Computed values

Ti<sub>3</sub>B<sub>4</sub> in Immm, (0 1 0) face, 6.5 Å film by GGA-PBEsol -> electron work function 4.34 eV
GdMnSi in P4/nmm, Ge atom occupying a Si lattice site (Ge<sub>Si</sub>), 1 in 8 by GGA-PBEsol -> average DOS within approximately ±0.4 eV of the Fermi level 0.843 states/eV per atom, spin polarisation in the vicinity of the Fermi level -20.39 %, total spin magnetic moment of the cell 73.68 Bohr magnetons, maximum spin magnetic moment on a single atom 7.122 Bohr magnetons
VPt<sub>3</sub>S<sub>8</sub> in P-3m1 by r²SCAN+D3(BJ) -> average DOS within approximately ±0.4 eV of the Fermi level 0.261 states/eV per atom, spin polarisation in the vicinity of the Fermi level 68.74 %, maximum spin magnetic moment on a single atom 1.373 Bohr magnetons
RhPdIn<sub>2</sub> in P4/mmm, neutral antisite Pd on the Rh sublattice (Pd<sub>Rh</sub>), 32-atom cell by r²SCAN+SOC -> average DOS within approximately ±0.4 eV of the Fermi level 0.426 states/eV per atom
Ca<sub>2</sub>CdI<sub>6</sub> in P-31m, neutral native Ca interstitial (Ca<sub>i</sub>), 27-atom cell by HSE06+D3(BJ) -> theoretical HOMO-LUMO gap 0.000 eV
In<sub>2</sub>Al<sub>3</sub>Sb<sub>5</sub> in I-4m2, (1 0 0) face, 6.7 Å film by HSE -> theoretical smallest direct gap 0.983 eV
LaScGa<sub>2</sub> in P4/mmm, neutral missing La atom (v<sub>La</sub>), 32-atom cell, from the pure elements by OFR2 (remark: doubtful: it includes the strain energy of another functional's geometry) -> formation enthalpy 1.74 eV
Cd2SnPbP4 in I-4 by PET-MAD-S 1.6 (machine-learned potential) -> shear modulus (VRH average) 24.95 GPa, E<sub>VRH</sub> 65.65 GPa, highest Γ-point phonon frequency of the simulation cell 324.8 1/cm, E<sub>mix</sub> (ref. CdSnP<sub>2</sub> and CdPbP<sub>2</sub>, both I-42d) 0.735 meV atom⁻¹, Hill-averaged Poisson ratio 0.316, speed of sound (longitudinal, polycrystalline) 4.166 km/s
Cd<sub>2</sub>ZnS<sub>2</sub>Te in Imm2, (1 0 0) face, 8.3 Å film by sX-LDA -> electron affinity (EA) 4.12 eV
Ti3CoZn2 in P4/mmm by GGA-PBEsol -> lowest zone-centre optic mode frequency (negative when imaginary) 97.93 1/cm
mu-Ta<sub>6</sub>Ni<sub>7</sub>, (10-11) face, 8.2 Å film by HISS -> theoretical energy gap 0.00 eV
zirconium(IV) selenide in P6<sub>3</sub>/mmc, I atom occupying a Se lattice site (I<sub>Se</sub>) (site 2 of 2), 1 in 24 by SOGGA11 (remark: doubtful: it includes the strain energy of another functional's geometry) -> substitution energy E<sub>sub</sub> 0.08 eV
TiBi<sub>4</sub> in C2/c, (0 0 1) face, 6.8 Å film by HSE (remark: doubtful: it includes the strain energy of another functional's geometry) -> E<sub>surf</sub> 0.18 J m⁻²
OsOCl<sub>2</sub> in Immm, freestanding sheet, 1 layer by rVV10 -> average DOS within approximately ±0.2 eV of the Fermi level 0.233 states/eV per atom
Sc<sub>4</sub>RuAg<sub>3</sub> in P4/mmm by r²SCAN+rVV10 -> average DOS within approximately ±0.2 eV of the Fermi level 0.674 states/eV per atom
Sr<sub>2</sub>ZnNSb in P2<sub>1</sub>/m, neutral missing Sb atom (v<sub>Sb</sub>), 30-atom cell by GGA-PBEsol (remark: doubtful: the moment doesn't fit the electron count, so bands are partly filled on this k-mesh) -> total spin magnetic moment of the cell 0.750 Bohr magnetons, maximum spin magnetic moment on a single atom 0.015 Bohr magnetons
MgSb2F8 in C2/m by rVV10 -> lowest zone-centre optic mode frequency (negative when imaginary) 84.25 1/cm
HfZr3SeTe7 in Pm by optB88-vdW -> average DOS within approximately ±0.4 eV of the Fermi level 0.262 states/eV per atom
LaPt<sub>2</sub>Ga in Pnma, Al atom occupying a Pt lattice site (Al<sub>Pt</sub>) (5-fold site), 1 in 16 by GGA-PBEsol -> average DOS within approximately ±0.4 eV of the Fermi level 0.538 states/eV per atom
hcp Ni in P63/mmc, (10-11) surface, 7.5 Å film by vdW-DF2 -> theoretical energy gap 0.00 eV; vs lab value: bulk Ni (Fm-3m): band gap = 0 eV (a metal, no gap)
Sn<sub>5</sub>Ge<sub>8</sub>Si in Imm2, Al atom occupying a Ge lattice site (Al<sub>Ge</sub>) (site 6 of 8), 1 in 16 by SG4 -> average DOS within approximately ±0.4 eV of the Fermi level 0.141 states/eV per atom
MgHgSe<sub>2</sub> in P1, Sb atom occupying a Hg lattice site (Sb<sub>Hg</sub>) (site 1 of 2), 1 in 8 by PET-OMat-S+D3(BJ) (machine-learned potential) -> substitution energy E<sub>sub</sub> 0.67 eV
copper zinc tin sulphide in P-42c, Al atom occupying a Sn lattice site (Al<sub>Sn</sub>), 1 in 4 by optB88-vdW -> theoretical HOMO-LUMO gap 0.000 eV
Mg2Pt9Ni in P4/mmm, Li substituting for Mg, 1 in 8 by r²SCAN -> average DOS within approximately ±0.4 eV of the Fermi level 0.844 states/eV per atom, spin polarisation in the vicinity of the Fermi level -14.35 %, maximum spin magnetic moment on a single atom 0.920 Bohr magnetons